{"compound": "Zn2VN3", "space_group": "Cmc21", "method": "HSE", "volume [Å³/atom]": 11.5}
{"compound": "BaO12Sn4Sr3", "space_group": "Pm", "method": "DD-r2SCANH with spin-orbit coupling", "computed band gap [eV]": 4.44}
{"compound": "In26BN27", "space_group": "F-43m", "method": "r2SCANh", "formation energy [eV/atom]": -0.06}
{"compound": "Ga4SiC4", "space_group": "P63mc", "method": "r²SCAN", "computed band gap [eV]": 1.06}
{"compound": "Ba2IrNi", "space_group": "Amm2", "method": "LDA", "bulk modulus [GPa]": 47}
{"compound": "Mg3Se4Zn", "space_group": "Pmn2_1", "method": "r2SCAN+rVV10", "density [g/cm³]": 3.76, "energy above competing phases [meV/atom]": 22, "cohesive energy [eV/atom]": 3.53}
{"compound": "Ba2Cu5Pt5", "space_group": "Pmmm", "system": "neutral copper-site vacancy (V_Cu), Cu-rich conditions", "method": "r²SCAN", "formation energy [eV]": 0.72}
{"compound": "CGaSc3(100) surface", "space_group": "Pm-3m", "method": "r²SCAN", "remark": "on the Sc2C side of (100), next to Ga and Sc", "barrier to splitting adsorbed N2 in r2SCAN [eV]": 0.42, "energy of N2's fragments side by side in r2SCAN [eV]": -4.98}
{"compound": "Al31Si16BiTe16", "space_group": "P2", "method": "HSEsol", "computed band gap with spin-orbit coupling [eV]": 0.87, "density [g/cm³]": 3.51, "energy above competing phases [meV/atom]": 68}
{"compound": "AsIn5P4", "space_group": "I-4", "method": "r2SCAN+rVV10", "volume [Å³/atom]": 26.0}
{"compound": "GaAl2P3", "space_group": "Cc", "method": "HSE", "computed least direct gap [eV]": 2.61, "computed band gap with spin-orbit coupling [eV]": 2.24}
{"compound": "AsO5P", "space_group": "P2_12_12_1", "method": "HSE", "computed band gap [eV]": 4.54}